Compound	System	Method	Remark	Result
S in place of Mo at the coincidence heterointerface of tetragonal MoSi₂(110) and TiN(001)	solute at the most open of the Mo sites, 1.06 nm² of interface per solute, matching 6:12 surface unit cells, rotated 1.7°, TiN at 2.7% and -3.8% strain	DFT-r2SCAN	not checked against measurements; an idealized interface, with no sites tried inside the TiN; the solute relaxes over 1 Å off that site	segregation energy relative to a substitutional site in bulk MoSi₂ (negative = favorable segregation) -4.12 eV
Si substitution for Mo at the (103)[010] symmetric tilt GB in C11b-type MoSi₂	antisite coverage of 1 atom per 0.99 nm²	DFT-PBEsol	not checked against measurements	segregation energy at the most stable site, relative to a substitutional site in bulk MoSi₂ (negative = favorable segregation) -0.89 eV